Simulation summary

Compound; Symmetry; Case; Functional; Result
PtBa2As2; C2/m; -; DFT (PBEsol); E_form -1.01 eV/atom
CuNi2W; P4/mmm; (110) facet, 5.6 Å film; DFT (r2SCAN); density of states within about 0.2 eV of the Fermi energy 0.602 states/eV per atom